Q: What does TASK give for a Zn vacancy near the interface of amorphous Al2O3 on ZnO(11-20) (2.3 Å into the ZnO from interface 1) (remark: one site in one model; one charge is only metastable; the defect moves or rebonds away from this site; the same calculation in HSE06 missed its lab check)?
A: The energy of the +2/+1 transition level relative to the valence-band edge of ZnO is -0.53 eV.